Calculated properties

| compound | symmetry | functional | remark | result |
|---|---|---|---|---|
| half-Heusler TiCoAs | F-43m, no. 216 | PBEsol | - | V/N 14.2 Å³/atom |
| WO2 | R3m, no. 160 | rVV10 | without LO-TO splitting | maximum zone-center phonon frequency (no LO-TO splitting) 694 cm⁻¹ |